Computed values

crystal; symmetry; system; method; remark; result
amorphous oxide with a metal composition of In:Ga:Zn = 5:1:6; -; "O atom (bonded to 2 In and 1 Zn; 3.65 Å from the defect) at an O vacancy holding one H (charge +1; as H on metal; the missing O was bonded to 3 In and 1 Zn; nearest metals Zn at 2.0 Å, In at 2.3 Å, In at 2.4 Å, In at 2.8 Å and In at 2.8 Å)"; LAK on r²SCAN geometries; "such values missed their lab check; a learned potential made the glass"; NQCC C_Q for ¹⁷O 3.70 MHz
MgZnO2; Pmc21; K on Mg's site, an ordered alloy; HSE06 hybrid DFT; not checked against measurements; "zero-phonon line for electron capture in charge state 0 2.94 eV; relaxation energy for electron capture in charge state 0 0.96 eV; mean phonon energy of the q → q − 1 electron-capture transition with q = 0 51 meV; HR factor S, lower limit (e⁻ capture, charge state 0) 19.0; classical barrier for nonradiative electron capture in the 0 charge state 1.02 eV; free-to-bound emission peak (radiative electron capture, initial q = 0) 1.98 eV"
the reactant complex of the gas-phase abstraction Cu(dmap)2 + OH → Cu(CH3N(CH3)CH2C(CH3)O)(dmap) + H2O; -; "singlet; dmap: 1-dimethylamino-2-propoxide"; r²SCAN-D4//ωB97X-D3(BJ); not checked against measurements; ΔH_298 with respect to the isolated reactants -149.4 kJ mol⁻¹
a-InGaZnO4 with OH coverage of 6.9 nm⁻²; -; "C atom (in a molecule with no bond to the surface; bonded to H, 2 C and Ru; one of 10 alike) of intact adsorbed RuCp2, coverage 0.86 per nm²"; r²SCAN ΔSCF on r²SCAN+rVV10 geometries; "not checked against measurements; one small patch, and a learned potential made the glass; the surface is metastable, as it has a lower form"; "core-level C 1s binding-energy shift (relative to C bonded to H, 2 C and Ru in gaseous RuCp2) -0.49 eV; initial-state part of the C 1s shift (relative to C bonded to H, 2 C and Ru in gaseous RuCp2) 0.32 eV; final-state (screening) part of the C 1s shift (relative to C bonded to H, 2 C and Ru in gaseous RuCp2) -0.81 eV"
amorphous oxide of In and Ga in the atomic ratio 1:2; -; "O atom (bonded to 2 In and 2 Ga; 2.79 Å from the defect) at interstitial H (charge -1; as H on metal; nearest metals In at 1.8 Å, In at 1.9 Å, Ga at 2.6 Å, Ga at 3.0 Å and Ga at 3.1 Å)"; LAK on r²SCAN geometries; "such values missed their lab check; a learned potential made the glass; usually not the lowest form at this charge; includes a lasting rearrangement of the glass"; NQCC C_Q for ¹⁷O -2.85 MHz
Rh; Fm-3m; randomly placed Ru atoms on Rh sites, 25.0 per 100 lattice sites; GGA-PBEsol; -; "root-mean-square displacement of atoms from their ideal lattice positions 0.02 angstrom; max. principal strain vs. ideal crystal of equal volume, any cell, ±2 % points 0.1 %"
monoclinic ZrO2; P21/c; Ga on Zr's site next to interstitial F, charge -1, spin 1/2, about C1 symmetry, nucleus: Ga with 4 O at 1.90 to 1.97 Å, part of the defect, 3.56 Å from the atom with the most spin; HSE06 hybrid DFT; "this charge is never the stable one; the isotropic part lacks core polarization"; "gallium-69 hyperfine parameter along the principal axis of weakest coupling -0.14 MHz; gallium-69 hyperfine parameter along the principal axis of second-strongest coupling -0.98 MHz; principal value of A(⁶⁹Ga) with the greatest magnitude -1.04 MHz"
Si (Fd-3m) substitutionally doped with 1.5×10²¹ cm⁻³ V (3.12 at.%); -; periodic array of neutral dopants, at the undoped r2SCAN lattice, no spin-orbit coupling; HSE06 on r²SCAN geometries; "not checked against measurements; its carriers are neither clearly free nor bound; the valence band edge is ill-defined"; "majority-spin V d level center in the VB relative to the VBM -1.13 eV; bottom of the majority-spin V d level in the valence band (above the valence band edge) -1.53 eV; highest energy of the majority-spin V d-derived level in the valence band, above the VBM -0.79 eV; electron occupancy of the resonant majority-spin V d level in the valence band 100 %; share on V of the majority-spin V d level in the valence band 51 %"
HfO2(-111) (monoclinic, fluorinated, 18.3 F/nm²); -; one impact of a neutral 5 eV F atom, incident along the normal, aimed at a point 0.1 Å from the highest Hf atom, on a line that passes 0.54 Å from F 1.8 Å above the top and 0.10 Å from Hf at the top, slab at 0 K; r²SCAN molecular dynamics; "the total energy wasn't well conserved; one trajectory, not a mean"; "maximum O recoil energy in the slab 0.64 eV; maximum Hf recoil energy in the slab 0.25 eV; maximum F recoil energy in the slab 3.02 eV"
interstitial Ga near the interface of amorphous Al2O3 on amorphous InGaZn4O7; -; 4.7 Å into the amorphous Al2O3 from interface 1, bonded to 5 O at charge +3, bonded to 1 Al + 2 O at charge +1; HISS; "one site in one model; shallow levels aren't counted"; equilibrium charge state over the entire bandgap of amorphous InGaZn4O7 3 e
trimethylsilyl chloride on clean Ag(111); -; coverage 0.87 per nm², intact; r²SCAN+rVV10; -; "distortion energy of the surface on adsorption 0.01 eV; adsorbate strain energy (distortion/interaction analysis) 0.01 eV; interaction energy of adsorbate and substrate frozen in their adsorbed geometries -0.56 eV; nonlocal correlation contribution to the adsorption energy (dispersion) -0.38 eV"
near-interfacial oxygen vacancy in the GeO2/Ge(110) system; -; 3.3 Å into the amorphous GeO2 from interface 1, at a site bonded to 2 Ge; HSE06 hybrid DFT; "one site in one model; shallow levels aren't counted"; Fermi-level-independent charge state within the band gap of Ge 0.00 e